Simulation summary

We ran rev-vdW-DF2 on the reaction Mo(H2O)N* → MoN* + H2O* on Mo/N-terminated β-Mo2N(001) (remark: this method missed its lab check) and found that its forward activation barrier from the adsorbed reactant is 0.58 eV. When the dissociation of adsorbed BHCl2 into adsorbed BHCl and Cl on Mo(110) is calculated with r2SCAN+rVV10//rev-vdW-DF2 (remark: the same calculation in rev-vdW-DF2 missed its lab check), the forward activation barrier from the adsorbed reactant is 0.03 eV and the E_TS − E(gas-phase reactant) is -2.61 eV. We ran rev-vdW-DF2 on the dissociation of adsorbed CH3O into adsorbed HCHO and H on Ru(10-15) (remark: this method missed its lab check) and found that its forward activation barrier from the adsorbed reactant is 0.55 eV. When H transfer to the surface, BH2OC(CF3)(CHC(CF3)(O))* → BHOC(CF3)(CHC(CF3)(O))* + H*, on Ir(111) is calculated with optB88-vdW//rev-vdW-DF2 (remark: the same calculation in rev-vdW-DF2 missed its lab check; a bond is so stretched that an adsorbate may be little more than its pieces; the saddle has no imaginary mode on a rigid slab; the barrier may be too low, as DFT didn't follow the whole path; the barrier may be far too high, as the path may not begin at the reactant's lowest pose), the forward activation barrier from the adsorbed reactant is 0.36 eV. We ran RPBE//rev-vdW-DF2 on the formation of SiI* and an adsorbed iodine atom from SiI2* on silicon-terminated C49-type TiSi2(021) (Miller indices for a < c < b) (remark: an adsorbate has partly split; the saddle has no imaginary mode on a rigid slab) and found that its forward activation barrier from the adsorbed reactant is 0.01 eV. When the reaction Rh(EtCp)* → Rh(cyclo[C(CHCH3)CHCHCHCH])* + H* on Rh(211) is calculated with optB88-vdW//rev-vdW-DF2 (remark: the same calculation in rev-vdW-DF2 missed its lab check), the forward activation barrier from the adsorbed reactant is 0.65 eV.